DFT results

Q: What does scalar-relativistic LDA give for an isolated pair of neutral Na and P atoms (lowest electronic state found, spin-unrestricted) (remark: unlike r2SCAN's)?
A: The net unpaired electron count at an internuclear distance of 0.15 Å is 0.00, the net unpaired electron count at an internuclear distance of 0.45 Å is 2 and the net unpaired electron count at an internuclear distance of 1.6 Å is 0.00.

Q: What does RPBE + Boltzmann transport with electron-phonon scattering give for PtTe (space group R3̄m) (remark: the same calculation in r2SCAN missed its lab check; without dispersion, so weakly bound layers or chains may lie too far apart)?
A: The ρ_a(295 K), phonon-limited is 13.8 μΩ·cm, the phonon-limited electrical resistivity along c at 295 K is 34.9 μΩ·cm, the electron-phonon resistivity ρ_e-ph at 295 K (inverse of the orientationally averaged conductivity) is 17.3 μΩ·cm and the electron mean free path at 295 K, ρλ/ρ_ph is 7.50 nm.

Task: estimate the optB88-vdW//rev-vdW-DF2 result for the reaction Al(CH3CH(CH2)CH3)Cl* → AlCl* + CH3CH(CH2)CH3* on Al-terminated θ-CuAl2(001) (remark: this method puts whole depositions too far uphill).
Answer: Δ_rE for separately adsorbed species 0.43 eV

Task: estimate the PBEsol result for substitutional Pt (Cu site) at the 1/2⟨110⟩ dislocation of 60° character in copper (Cu) (space group Fm3̄m) (b = 1/2⟨110⟩, line direction ⟨110⟩, slip plane (111), defect spacing of 7.6 Å along the line).
Answer: shortest bond length of Pt at the dislocation core 2.51 Å, Loewdin partial charge of the platinum atom at the dislocation core -0.26 e, distance from the dislocation core center to the most stable site 3.5 Å and excess Voronoi volume of its most stable site in the clean dislocation core 5.9 %

Task: estimate the HSE06 result for a Si dangling bond (backed by three Si) near the interface of La-doped HfO2/SiO2 on Si(001) (0.7 Å into the Si from interface 1, the upper (001) face of Si against SiO2) (remark: one site in one model; this method failed its lab check; includes rebonding).
Answer: charge transition level above the Si VBM for 0 → -1, at the fixed geometry of the initial charge state 1.17 eV, reorganisation energy released in charge state -1 after vertical charge transition from 0 0.29 eV, charge transition level above the Si VBM for -1 → 0, at the fixed geometry of the initial charge state 0.48 eV, reorganisation energy released in charge state 0 after vertical charge transition from -1 0.40 eV and configuration coordinate displacement ΔQ for the 0/-1 transition 6.4 amu^½ Å

Task: estimate the ωB97X-D3(BJ) result for gaseous Mo(CO)2(PF3)⁺ (doublet, cation of: dicarbonyl(trifluorophosphine)molybdenum).
Answer: Hirshfeld partial charge on molybdenum 0.68 e, Hirshfeld fragment charge of each CO ligand 0.06 e, sum of Hirshfeld atomic charges over the PF₃ ligand 0.20 e, spin population (Hirshfeld) of the molybdenum atom 0.78, Hirshfeld spin density on each carbonyl ligand 0.09 and Hirshfeld spin population on the trifluorophosphine ligand 0.05

Q: What does transition-state theory on rev-vdW-DF2//r²SCAN+rVV10 give for the reaction O-H* + Ru(C6H6)(chd) → O-Ru(C6H6)(chd·H)* (Ru(C6H6)(chd) = (benzene)(1,3-cyclohexadiene)ruthenium) at a full inhibitor layer of bis(dimethylamino)dimethylsilane (bound by SiMe2(NMe2)2 + H* → SiC4H12N* + C2H7N; 2.1 per nm²) on a-SiO₂ (4.1 OH/nm²) (supercell area 1.45 nm², p_gas = 10 Pa) (remark: not checked against measurements; one patch of a glass that a learned potential made; the product can fall back, so it assumes a further step that takes 1 s; the slab has a lower form; with estimated vibrations)?
A: The log10 of the site-normalised net rate (s⁻¹) at 150 °C, parallel reactions not considered is -26.3, the log10 of the site-normalised net rate (s⁻¹) at 250 °C, parallel reactions not considered is -24.2 and the log10 of the site-normalised net rate (s⁻¹) at 350 °C, parallel reactions not considered is -22.7.

Task: estimate the ωB97M-V//r²SCAN+rVV10 result for the reaction butanal → C4H8O* (in which the surface's Si-N bond parts) on amorphous Si3N4 with 4.3 NH2 and 4.3 NH per nm² (1.16 nm² cell) (remark: r2SCAN+rVV10 missed its lab check on barriers; its edge-sharing tetrahedra may be unusually reactive; one patch of a glass that a learned potential made; the slab has a lower form).
Answer: barrier height measured from the adsorbed state 0.89 eV and transition-state energy relative to the separated reactants 0.14 eV

Q: What does transition-state theory on optB88-vdW//r²SCAN+rVV10 give for the reaction APTES → C9H22NO3Si* + H* (by N-H scission; APTES = (3-aminopropyl)triethoxysilane) on a-HfO₂ (6.7 OH/nm²) (supercell area 1.19 nm², p_gas = 10 Pa) (remark: r2SCAN+rVV10 missed its lab check on sticking probabilities; a higher saddle may lie on the way; an unconfirmed saddle; one patch of a glass that a learned potential made; with estimated vibrations)?
A: The decadic logarithm of the rate coefficient in s⁻¹ for reaction out of the adsorbed state at 250 °C is -0.4.

Task: estimate the HSE06 on r²SCAN geometries result for an O atom (bonded to 1 Ga and 2 Zn; 3.01 Å from the defect) at an O vacancy (charge +2; the missing O was bonded to 3 Ga; nearest metals Ga at 2.3 Å, Ga at 2.6 Å, Ga at 2.8 Å, Ga at 2.8 Å and Zn at 2.9 Å) in a-InGaZnO (In:Ga:Zn = 1:3:2) (remark: such values missed their lab check; a learned potential made the glass).
Answer: ¹⁷O quadrupolar coupling constant C_Q 5.88 MHz

Q: What does r²SCAN+rVV10 give for the reaction SiH4(g) → SiH3* + H* (dissociative adsorption) at the two atoms of one dimer (bare Si and bare Si) on adsorbate-free Si(001)-(2×1) with one C atom immediately below the reaction site (surface supercell of 2.36 nm²)?
A: The ΔZPE‡ (transition state minus adsorbed state) is 0.00 eV, the ZPE(TS) − ZPE(separated reactants) is 0.03 eV, the ZPE correction to the adsorption energy of the unreacted adsorbed state is 0.03 eV and the difference in zero-point energy between the product and the separated reactants (product minus reactants) is 0.07 eV.

Task: estimate the B2GP-PLYP-D3(BJ)//ωB97X-D3(BJ) result for the gas-phase dissociation 1,3-C4F6 → CF2CFCCF2 + F (parent molecule: hexafluoro-1,3-butadiene) (remark: not checked against measurements).
Answer: dissociation energy at 0 K 4.58 eV

Task: estimate the r²SCAN result for an H atom (of a hydroxyl; nearest O at 0.970 and 2.11 Å; its O has Zn at 2.10 Å (which has 5 O), In at 2.23 Å (5 O), Ga at 2.30 Å (4 O)) at interstitial H (charge -1; as a hydroxyl; nearest metals Zn at 2.5 Å, Ga at 2.5 Å, In at 2.7 Å, Ga at 2.8 Å and Ga at 2.8 Å) in a-InGaZnO (In:Ga:Zn = 2:2:1) (remark: such values missed their lab check, which had only other elements; a learned potential made the glass; metals trap two of the electrons, and in HSE06 such forms are almost never as stable as charge +1).
Answer: C_Q (e²qQ/h) of ²H 0.285 MHz and electric field gradient asymmetry parameter 0.06

Q: What does r²SCAN with half a core hole give for an O atom (neighbours Zn at 1.91 Å (which has 4 O), Zn at 1.91 Å (4 O), In at 2.04 Å (5 O)) in a-InGaZnO (In:Ga:Zn = 5:1:6) (quenched, defect-free, sample ID 3, 1 eV broadening applied, energy calibrant: measured ZnO peak) (remark: not checked against measurements; a learned potential made the glass)?
A: The O K-edge XAS peak cross-section (1st of 2 peaks) is 1.10 Mb and the X-ray absorption cross-section σ at the 2nd of 2 O K-edge peaks is 0.53 Mb.

Q: What does r²SCAN+rVV10//rev-vdW-DF2 give for the loss of one I atom from adsorbed AlH₂I to the Al/Ir-terminated IrAl(110) surface, leaving AlH₂* and I* (remark: this method puts whole depositions too far uphill; a bond is so stretched that an adsorbate may be little more than its pieces)?
A: The Δ_rE for separately adsorbed species is 0.05 eV.

Task: estimate the LC-ωPBE-D3(BJ)/SMD//B3LYP-D4 result for the aqueous Ge(OH)₃-OGe(OH)₃ + F⁻ reaction (Ge–O cleavage, GeO₂ cluster model) (with 3 extra explicit water molecules and 1 M etchant, via an associative route) (remark: this method missed its lab check; the change with temperature is unreliable).
Answer: log10 of the Eyring rate constant per bond (s⁻¹) at 80 °C and 1 M etchant 1.6

Q: What does optB86b-vdW on r²SCAN geometries give for a neutral Ta monovacancy in tantalum mononitride (TaN) (space group P6̄2m) (remark: not checked against measurements)?
A: The defect formation energy with the Ta chemical potential set to bulk Ta is 2.82 eV.

Q: What does HSE06 give for a pair made of an interstitial H atom and a B-for-Ga substitution in ZB gallium(III) arsenide (minimum-energy configuration at every charge state)?
A: The CTL (+1/0) referenced to the valence band edge, cell volume changed hydrostatically by -1.5% is 0.436 eV, the CTL (+1/0) referenced to the valence band edge, cell volume changed hydrostatically by +1.5% is 0.404 eV, the (+1/0) transition level above the valence band maximum under -2% biaxial (001) in-plane strain, for the lowest-energy orientation is 0.385 eV, the (+1/0) transition level above the valence band maximum under +2% biaxial (001) in-plane strain, for the lowest-energy orientation is 0.299 eV, the (+1/0) charge transition level above the VBM at -1% strain under uniaxial stress along [110], most favorable defect orientation is 0.342 eV and the (+1/0) charge transition level above the VBM at +1% strain under uniaxial stress along [110], most favorable defect orientation is 0.375 eV.

Q: What does LAK with a full core hole on r²SCAN geometries give for an O atom (neighbours In at 2.09 Å (which has 5 O), In at 2.15 Å (6 O), Ga at 2.16 Å (5 O), In at 2.38 Å (6 O)) in amorphous indium gallium oxide with an atomic In:Ga ratio of 3:1 (quenched, defect-free, sample ID 4, 1 eV broadening applied, energy calibrant: measured ZnO peak) (remark: not checked against measurements; a learned potential made the glass)?
A: The O K-edge XAS peak cross-section (1st of 2 peaks) is 1.11 Mb and the X-ray absorption cross-section σ at the 2nd of 2 O K-edge peaks is 0.66 Mb.

Task: estimate the r²SCAN+rVV10 result for polar orthorhombic ZrO₂ (space group Pca2₁) ((001) film at 0% in-plane biaxial strain, single-domain switching, polar and nonpolar (spacer) layers trading places) (remark: not checked against measurements).
Answer: polarization switching barrier 44.1 meV per formula unit and ½ΔP on switching, c-axis component 53.7 μC/cm2

Task: estimate the optB88-vdW//rev-vdW-DF2 result for PH₃ adsorbed on Si-terminated PtSi(011) (axes b < a < c) (remark: the same calculation in rev-vdW-DF2 missed its lab check on binding energies).
Answer: harmonic Gibbs free energy of adsorption at 10 Pa and 200 °C 0.41 eV, harmonic Gibbs free energy of adsorption at 10 Pa and 300 °C 0.63 eV and harmonic Gibbs free energy of adsorption at 10 Pa and 400 °C 0.85 eV

Task: estimate the HSE06 result for an O vacancy with two H inside, in amorphous InGaZnO (cation ratio In:Ga:Zn = 5:1:3) (electron chemical potential at the CBM, 6 sampled sites that can bind excess electrons) (remark: a learned potential made the glass; not checked against measurements).
Answer: percentage of sites whose stable charge state is +2 100 %

Q: What does r²SCAN+rVV10 give for P42/nmc-phase Hf₀.₅Zr₀.₅O₂ with 12.5% Mo cation substitution compensated by vacancies on 6.25% of the cation sites (zero external stress, random alloy modelled by one Zr₁₄Hf₁₂Mo₄O₆₄ SQS) (remark: the tetragonal cell is distorted, and is tetragonal only on average)?
A: The mean Z* of Mo is 6.39 e, the mean Z* of Hf is 5.40 e, the mean Z* of Zr is 5.41 e and the mean Z* of O is -2.60 e.

Task: estimate the PBE0-D3(BJ)/SMD//B3LYP-D4 result for hydrolysis of Si(OSiH₃)₃–OH (a cluster mimicking SiO₂) at the Si–O bond promoted by H₃PO₄(aq) (with 3 extra explicit water molecules and 1 M etchant, via an associative route other than the lowest route identified) (remark: this method missed its lab check).
Answer: largest free energy barrier at 25 °C measured from the reactants or any preceding minimum 73.9 kJ/mol

Task: estimate the transition-state theory on HSE06-D3(BJ)//r²SCAN+rVV10 result for the etch step (*Si)3Si• + SF4(g) → (*Si)3SiF + SF3(g) (the dangling bond taking F from SF4) on Si(111):F with one F per top Si (cell area 1.15 nm²) (remark: this method missed its lab check on barriers; semilocal DFT tends to lower or remove radicals' barriers).
Answer: log10(rate/s⁻¹) per free site, from the gas at 1 Torr and 25 °C 1.7, log10(rate/s⁻¹) per free site, from the gas at 1 Torr and 250 °C 1.8, log10(rate/s⁻¹) per free site, from the gas at 1 Torr and 600 °C 2.1, lg(k/s⁻¹) at 25 °C, reactant already adsorbed 8.6, lg(k/s⁻¹) at 250 °C, reactant already adsorbed 10.4 and lg(k/s⁻¹) at 600 °C, reactant already adsorbed 11.4

Task: estimate the r²SCAN + SOC + Boltzmann transport with a constant relaxation time result for Y₃Cu₄Si₄ (space group Immm) (r²SCAN geometry, a < b < c setting) (remark: the same calculation in r2SCAN missed its lab check on Hall coefficients for a constant mean free path; so anisotropic that a polycrystal's value can lie far from the mean).
Answer: ordinary Hall coefficient for B ∥ a and ω_cτ ≪ 1 at 295 K (R_H < 0 for electrons) 4.04 ×10⁻¹⁰ m³/C, normal Hall coefficient at 295 K (low field along b, negative for n-type conduction) 0.686 ×10⁻¹⁰ m³/C, low-field ordinary Hall coefficient R_H at 295 K for B ∥ c 9.59 ×10⁻¹⁰ m³/C and orientation-averaged normal Hall coefficient at 295 K (low field, negative for n-type conduction) 4.77 ×10⁻¹⁰ m³/C

Task: estimate the RPBE on rescaled r²SCAN geometries result for a free-standing 0.61 nm thick (110) film of NiAl (space group Pm-3m) (3 atomic layers, with 8.6 O atoms/nm² adsorbed in an ordered layer on the top face, 300 K, current along [1-10]) (remark: not checked against measurements).
Answer: width-normalized ballistic conductance 3.15 G₀/nm, ballistic conductance per unit area 0.395 ×10¹⁵ S/m², (G_bal/A)/(G_bal/A)_bulk 0.396, conductivity ratio σ/σ_bulk assuming equal, constant relaxation times 0.221 and fraction of the adsorbate-free film's ballistic conductance along the same lattice direction 0.449

Task: estimate the RPBE//rev-vdW-DF2 result for *CH₃C → *CH₂C + *H over Mo(110).
Answer: forward barrier E_a,fwd, referenced to the adsorbed reactant 0.68 eV

Q: What does r²SCAN+rVV10 give for a free-standing (111) film of 5 cation layers cut from polar orthorhombic (Pca21) Hf0.5Zr0.5O2 (polar axis c, Hf and Zr in alternate planes, with 4 × (O replaced by NH) on each face per 45 Å² cell) (remark: not checked against measurements)?
A: The interlayer separation Δz between cation planes 1 and 2 (plane 1 at the positive polar surface) is 2.901 Å, the interlayer separation Δz between cation planes 2 and 3 (plane 1 at the positive polar surface) is 2.963 Å, the interlayer separation Δz between cation planes 3 and 4 (plane 1 at the positive polar surface) is 2.972 Å and the interlayer separation Δz between cation planes 4 and 5 (plane 1 at the positive polar surface) is 2.915 Å.

Task: estimate the r²SCAN result for NiRhP (space group P6̄2m).
Answer: a 5.923 Å and cell length c 3.505 Å

Q: What does HSE06 on r²SCAN geometries give for a Ga atom (bonded to 4 O; 3.59 Å from the defect) at an O vacancy (charge 0; the missing O was bonded to 3 Ga; nearest metals Ga at 1.4 Å, Ga at 1.5 Å, Ga at 2.3 Å, Ga at 3.2 Å and Ga at 3.6 Å) in amorphous-phase Ga₂O₃ (remark: such values missed their lab check; a learned potential made the glass)?
A: The nuclear quadrupole coupling constant C_Q of ⁷¹Ga is -14.0 MHz.

Q: What does r²SCAN give for a Cr substitutional in aluminum (Al) (space group Fm3̄m) (remark: it's magnetic in only some functionals)?
A: The relaxation volume in a 216-site supercell is -3.8 Å^3, the nearest defect atom–Al distance is 2.79 Å and the local magnetic moment of the Cr defect atom, positive when parallel to the cell's total moment is 2.93 μB.